Computed values

non-crystalline InGaZnO4 formed by cooling at 3 kelvin per picosecond, O atom (bonded to 1 In, 2 Ga and 1 Zn; 2.80 Å from the defect) at an O vacancy holding two H (charge +2; as one H on metal and a hydroxyl; the missing O was bonded to 1 In, 1 Ga and 1 Zn; nearest metals In at 2.0 Å, Ga at 2.0 Å, Zn at 2.5 Å, Zn at 2.9 Å and Ga at 2.9 Å) by DFT-r2SCAN (remark: such values missed their lab check; a learned potential made the glass) => C_Q(¹⁷O) -4.66 MHz, quadrupolar asymmetry 0.42